the isolated neutral Rb–W diatomic system (lowest electronic state found, relative to the separated-atom limit) was studied in scalar-relativistic CCSD(T) (remark: not checked against measurements; lacks spin-orbit coupling, which matters here), where its interaction potential at an internuclear distance of 1.1 Å equals 146.9 eV, its interaction potential at an internuclear distance of 1.2 Å equals 96.40 eV, its interaction potential at an internuclear distance of 1.3 Å equals 64.14 eV, its interaction potential at an internuclear distance of 1.4 Å equals 42.94 eV, its interaction potential at an internuclear distance of 1.5 Å equals 28.97 eV and its interaction potential at an internuclear distance of 1.6 Å equals 19.48 eV. Within scalar-relativistic MP2, the isolated neutral Ni–Pt diatomic system (lowest electronic state found, relative to the separated-atom limit) (remark: not checked against measurements) is found to have an interaction potential at an internuclear distance of 0.9 Å of 254.5 eV. the isolated neutral Re–Pb diatomic system (lowest electronic state found, relative to the separated-atom limit) was studied in scalar-relativistic ωB97M-V (remark: not checked against measurements; lacks spin-orbit coupling, which matters here), where its interaction potential at an internuclear distance of 2 Å equals 3.662 eV, its interaction potential at an internuclear distance of 2.2 Å equals 0.241 eV and its interaction potential at an internuclear distance of 2.4 Å equals -1.016 eV. the isolated neutral F–Kr diatomic system (lowest electronic state found, relative to the separated-atom limit) was studied in scalar-relativistic LDA (remark: not checked against measurements), where its interaction potential at an internuclear distance of 0.15 Å equals 10725.8 eV, its interaction potential at an internuclear distance of 0.2 Å equals 6237.6 eV, its interaction potential at an internuclear distance of 0.25 Å equals 3988.2 eV, its interaction potential at an internuclear distance of 0.3 Å equals 2626.4 eV, its interaction potential at an internuclear distance of 0.35 Å equals 1786.2 eV and its interaction potential at an internuclear distance of 0.4 Å equals 1253.7 eV.